DFT results

According to WC, Hf3 S1 (space group P6₃22, hexagonal) has a density of states within about 0.2 eV of the Fermi energy of 0.537 states/eV per atom.